Calculations on an O atom (bonded to 1 In, 1 Ga and 2 Zn at 1.92 to 2.17 Å) in InGaZnO4 (amorphous, quench rate = 3 K/ps) (non-defective cell, melt-quench realization 1) with r2SCAN with semicore states (remark: such values missed their lab check; a learned potential made the glass) yield a nuclear quadrupole coupling constant C_Q of ¹⁷O of 1.83 MHz.